crystal & symmetry & theory & vibrational free energy F_vib at T = 50 K [meV/atom] & vibrational free energy F_vib at T = 100 K [meV/atom] & vibrational free energy F_vib at T = 200 K [meV/atom] & vibrational free energy F_vib at T = 298 K [meV/atom] & vibrational free energy F_vib at T = 600 K [meV/atom] & vibrational free energy F_vib at T = 1000 K [meV/atom] \\
\hline
hafnium tritelluride & No. 11 & r²SCAN+rVV10 & 19 & 12 & -16 & -56 & -223 & -504 \\